Calculated properties

| formula | symmetry | system | theory | result |
|---|---|---|---|---|
| BaSr4Zn | P4/mmm | - | r²SCAN | lattice constant a 4.052 Å; lattice constant c 17.58 Å |
| In3N2P | Cc | As substituting for P, 1 in 6 | r²SCAN | lattice constant a 11.22 Å; lattice constant b 6.527 Å; lattice constant c 7.068 Å; mean distance from the doped site to its 4 nearest neighbours 2.568 Å; change in volume per atom 0.510 % |
| Bi2STeCl2 | P3m1 | - | r²SCAN+D3(BJ) | lattice constant a 4.144 Å; lattice constant c 12.32 Å |
| Pb4SnZnTe6 | P1 | - | PBEsol | lattice constant a 4.479 Å; lattice constant b 9.134 Å; lattice constant c 9.936 Å |